formula  space group  case  theory  remark  principal ⁵⁹Co hyperfine value (smallest in size) [MHz]  principal ⁵⁹Co hyperfine value (middle in size) [MHz]  principal ⁵⁹Co hyperfine value (largest in size) [MHz]  core-polarization part of the isotropic ⁵⁹Co hyperfine coupling [MHz]
rock salt magnesium monoxide  -  point defect Co(Mg), charge +2, spin 1/2, about D3d symmetry, nucleus: Co with 6 O at 1.92 Å, part of the defect and with the most spin  HSE06  transition-metal guests' couplings missed their lab check; the orbital term is left out, and may be large  177  -238  -238  -312
3C-carborundum  F4̄3m, #216  point defect Co(Si), 3C polytype, charge 0, spin 1/2, about Cs symmetry, nucleus: Co with 4 C at 1.93 to 1.94 Å, part of the defect and with the most spin  HSE06  transition-metal guests' couplings missed their lab check; the orbital term is left out, and may be large  -168  184  -205  -347